Relaxed structures from a DFT study of CH3N(CH2)CH2CH2N(CH3)CH3 adsorbed on Al-terminated NiAl(100)

They can include metastable forms and reference structures, such as a clean host or a free molecule. Learned potentials proposed many of the starting structures, and made any amorphous part.

A slab (Al48C6H15N2Ni36), relaxed in rev-vdW-DF2 with the first 48 atoms held:
107
Lattice="10.3862 0 0 -3.9947 9.5872 0 0 0 25" pbc="T T F"
Al 1.997 0.4 6
Al 5.992 1.198 6
Al -0.399 1.997 6
Al 3.595 2.796 6
Al 7.59 3.595 6
Al 1.198 4.394 6
Al 5.193 5.193 6
Al -1.198 5.992 6
Al 2.796 6.791 6
Al 6.791 7.59 6
Al 0.399 8.389 6
Al 4.394 9.188 6
Ni 0 0 7.44
Ni 3.995 0.799 7.44
Ni 7.989 1.598 7.44
Ni 1.598 2.397 7.44
Ni 5.593 3.196 7.44
Ni -0.799 3.995 7.44
Ni 3.196 4.794 7.44
Ni 7.19 5.593 7.44
Ni 0.799 6.392 7.44
Ni 4.794 7.19 7.44
Ni -1.598 7.989 7.44
Ni 2.397 8.788 7.44
Al 1.997 0.4 8.881
Al 5.992 1.198 8.881
Al -0.399 1.997 8.881
Al 3.595 2.796 8.881
Al 7.59 3.595 8.881
Al 1.198 4.394 8.881
Al 5.193 5.193 8.881
Al -1.198 5.992 8.881
Al 2.796 6.791 8.881
Al 6.791 7.59 8.881
Al 0.399 8.389 8.881
Al 4.394 9.188 8.881
Ni 0 0 10.321
Ni 3.995 0.799 10.321
Ni 7.989 1.598 10.321
Ni 1.598 2.397 10.321
Ni 5.593 3.196 10.321
Ni -0.799 3.995 10.321
Ni 3.196 4.794 10.321
Ni 7.19 5.593 10.321
Ni 0.799 6.392 10.321
Ni 4.794 7.19 10.321
Ni -1.598 7.989 10.321
Ni 2.397 8.788 10.321
Al 5.972 1.178 11.744
Al 7.653 3.6 11.732
Al 5.154 5.216 11.739
Al 1.985 0.405 11.771
Al -0.378 2.006 11.783
Al 3.583 2.801 11.752
Al 1.2 4.414 11.821
Al -1.159 5.995 11.801
Al 2.757 6.792 11.815
Al 6.799 7.595 11.753
Al 0.401 8.346 11.808
Al 4.378 9.178 11.776
Ni 7.965 1.604 13.124
Ni 5.67 3.25 13.073
Ni 7.172 5.555 13.104
Ni 3.977 0.732 13.235
Ni 4.785 7.198 13.199
Ni 1.602 2.402 13.325
Ni 3.184 4.826 13.33
Ni -1.596 8.037 13.282
Ni 2.327 8.807 13.327
Ni 6.379 9.54 13.285
Ni -0.737 4.02 13.374
Ni 0.798 6.349 13.534
Al 6.012 1.295 14.549
Al 3.735 2.788 14.458
Al 1.981 0.428 14.648
Al -0.493 1.943 14.57
Al 7.574 3.592 14.611
Al 5.238 5.181 14.606
Al -1.326 6.009 14.616
Al 6.771 7.506 14.559
Al 4.362 9.212 14.648
Al 2.861 6.845 14.678
Al 1.28 4.29 14.798
Al 0.347 8.413 14.799
N 2.47 0.3 16.682
H 3.399 2.183 16.724
C -0.183 9.129 16.679
H 0.537 2.005 16.86
H 4.593 0.259 16.981
N 1.396 3.911 17.041
H -2.539 8.077 17.086
H -0.723 4.035 17.185
H 3.503 4.211 17.244
C 2.641 1.646 17.326
H 0.139 5.599 17.282
H 2.509 5.663 17.436
H -3.517 9.533 17.381
C 1.347 2.465 17.459
H -0.237 8.366 17.475
C -2.509 9.105 17.475
C 0.165 4.543 17.588
C 2.56 4.588 17.662
H 3.095 1.478 18.321
H 1.016 2.45 18.514
H -2.199 9.082 18.536
H 0.164 4.478 18.692
H 2.543 4.442 18.758

A slab (Al48C6H15N2Ni36), relaxed in rev-vdW-DF2 with the first 48 atoms held:
107
Lattice="10.3862 0 0 -3.9947 9.5872 0 0 0 25" pbc="T T F"
Al 1.997 0.4 6
Al 5.992 1.198 6
Al -0.399 1.997 6
Al 3.595 2.796 6
Al 7.59 3.595 6
Al 1.198 4.394 6
Al 5.193 5.193 6
Al -1.198 5.992 6
Al 2.796 6.791 6
Al 6.791 7.59 6
Al 0.399 8.389 6
Al 4.394 9.188 6
Ni 0 0 7.44
Ni 3.995 0.799 7.44
Ni 7.989 1.598 7.44
Ni 1.598 2.397 7.44
Ni 5.593 3.196 7.44
Ni -0.799 3.995 7.44
Ni 3.196 4.794 7.44
Ni 7.19 5.593 7.44
Ni 0.799 6.392 7.44
Ni 4.794 7.19 7.44
Ni -1.598 7.989 7.44
Ni 2.397 8.788 7.44
Al 1.997 0.4 8.881
Al 5.992 1.198 8.881
Al -0.399 1.997 8.881
Al 3.595 2.796 8.881
Al 7.59 3.595 8.881
Al 1.198 4.394 8.881
Al 5.193 5.193 8.881
Al -1.198 5.992 8.881
Al 2.796 6.791 8.881
Al 6.791 7.59 8.881
Al 0.399 8.389 8.881
Al 4.394 9.188 8.881
Ni 0 0 10.321
Ni 3.995 0.799 10.321
Ni 7.989 1.598 10.321
Ni 1.598 2.397 10.321
Ni 5.593 3.196 10.321
Ni -0.799 3.995 10.321
Ni 3.196 4.794 10.321
Ni 7.19 5.593 10.321
Ni 0.799 6.392 10.321
Ni 4.794 7.19 10.321
Ni -1.598 7.989 10.321
Ni 2.397 8.788 10.321
Al 7.599 3.588 11.74
Al 6.792 7.565 11.746
Al 4.403 9.142 11.737
Al 2.02 0.452 11.793
Al 5.974 1.215 11.761
Al -0.34 2.011 11.761
Al 3.565 2.817 11.805
Al 1.217 4.399 11.817
Al 5.14 5.191 11.775
Al -1.201 5.982 11.776
Al 2.775 6.771 11.802
Al 0.403 8.402 11.779
Ni 8.067 1.517 13.108
Ni 6.405 9.529 13.138
Ni 5.546 3.238 13.238
Ni 7.099 5.557 13.194
Ni -1.603 8.034 13.164
Ni 2.422 8.82 13.171
Ni 4 0.882 13.342
Ni -0.739 3.968 13.291
Ni 0.735 6.392 13.339
Ni 4.801 7.163 13.278
Ni 3.163 4.8 13.444
Ni 1.679 2.49 13.502
Al -0.398 1.881 14.532
Al 7.618 3.516 14.454
Al 6.099 1.211 14.56
Al -1.341 6.018 14.563
Al 2.767 6.886 14.625
Al 6.824 7.612 14.613
Al 0.403 8.437 14.606
Al 4.418 9.17 14.639
Al 1.984 0.367 14.653
Al 5.233 5.245 14.721
Al 3.706 2.843 14.786
Al 1.087 4.464 14.799
C 5.356 4.462 16.612
H 6.3 3.895 16.669
N 4.228 3.471 16.812
H 3.032 5.155 16.813
H -0.521 2.602 17.032
H -1.402 4.159 16.978
N 0.71 4.339 17.036
H 1.833 2.574 17.088
H 5.459 1.809 17.255
H -0.268 6.192 17.308
C -0.538 3.637 17.411
H 1.497 6.309 17.366
C 3.156 4.265 17.453
H 5.359 5.167 17.464
C 1.83 3.546 17.613
C 4.623 2.361 17.711
C 0.643 5.686 17.662
H 3.785 1.661 17.847
H 3.537 4.62 18.429
H -0.629 3.61 18.513
H 4.941 2.766 18.689
H 1.608 3.351 18.68
H 0.607 5.588 18.762

A slab (Al48C6H15N2Ni36), relaxed in rev-vdW-DF2 with the first 48 atoms held:
107
Lattice="10.3862 0 0 -3.9947 9.5872 0 0 0 25" pbc="T T F"
Al 1.997 0.4 6
Al 5.992 1.198 6
Al -0.399 1.997 6
Al 3.595 2.796 6
Al 7.59 3.595 6
Al 1.198 4.394 6
Al 5.193 5.193 6
Al -1.198 5.992 6
Al 2.796 6.791 6
Al 6.791 7.59 6
Al 0.399 8.389 6
Al 4.394 9.188 6
Ni 0 0 7.44
Ni 3.995 0.799 7.44
Ni 7.989 1.598 7.44
Ni 1.598 2.397 7.44
Ni 5.593 3.196 7.44
Ni -0.799 3.995 7.44
Ni 3.196 4.794 7.44
Ni 7.19 5.593 7.44
Ni 0.799 6.392 7.44
Ni 4.794 7.19 7.44
Ni -1.598 7.989 7.44
Ni 2.397 8.788 7.44
Al 1.997 0.4 8.881
Al 5.992 1.198 8.881
Al -0.399 1.997 8.881
Al 3.595 2.796 8.881
Al 7.59 3.595 8.881
Al 1.198 4.394 8.881
Al 5.193 5.193 8.881
Al -1.198 5.992 8.881
Al 2.796 6.791 8.881
Al 6.791 7.59 8.881
Al 0.399 8.389 8.881
Al 4.394 9.188 8.881
Ni 0 0 10.321
Ni 3.995 0.799 10.321
Ni 7.989 1.598 10.321
Ni 1.598 2.397 10.321
Ni 5.593 3.196 10.321
Ni -0.799 3.995 10.321
Ni 3.196 4.794 10.321
Ni 7.19 5.593 10.321
Ni 0.799 6.392 10.321
Ni 4.794 7.19 10.321
Ni -1.598 7.989 10.321
Ni 2.397 8.788 10.321
Al 5.196 5.231 11.738
Al 1.956 0.393 11.766
Al 6.006 1.197 11.756
Al -0.401 1.978 11.808
Al 3.555 2.82 11.778
Al 7.631 3.563 11.78
Al 1.208 4.37 11.798
Al -1.141 5.939 11.755
Al 2.795 6.809 11.768
Al 6.755 7.617 11.773
Al 0.401 8.385 11.757
Al 4.386 9.216 11.794
Ni 5.582 3.249 13.118
Ni 7.256 5.582 13.113
Ni -1.608 7.894 13.112
Ni 3.948 0.832 13.181
Ni 3.26 4.902 13.263
Ni 0.857 6.379 13.288
Ni 4.746 7.251 13.273
Ni 2.36 8.771 13.28
Ni 8.038 1.619 13.404
Ni 1.548 2.312 13.354
Ni -0.754 3.922 13.363
Ni 6.287 9.585 13.441
Al 2.028 0.258 14.539
Al 5.909 1.281 14.493
Al 3.61 2.848 14.607
Al 7.541 3.642 14.638
Al 1.286 4.385 14.589
Al 5.294 5.205 14.552
Al -1.18 5.981 14.611
Al 6.813 7.516 14.604
Al 0.33 8.392 14.559
Al 4.245 9.195 14.69
Al -0.378 1.97 14.822
Al 2.801 6.793 14.777
C 3.54 7.303 16.666
N 3.769 8.808 16.702
H 4.524 6.815 16.755
H 1.661 8.879 16.828
H 6.421 0.869 17.098
N -0.229 1.888 17.068
H 1.884 1.948 17.143
H 5.838 8.797 17.082
H 1.198 0.303 17.188
H -1.257 3.747 17.24
H 0.522 3.873 17.158
C 2.528 9.377 17.284
H 8.114 1.657 17.368
C 1.063 1.335 17.541
C 4.932 9.22 17.549
C -0.314 3.287 17.569
H 2.946 7.023 17.556
C 9.024 1.16 17.728
H 2.517 9.181 18.372
H 4.817 8.742 18.539
H 1.094 1.353 18.647
H -0.255 3.293 18.673
H 9.104 1.375 18.81
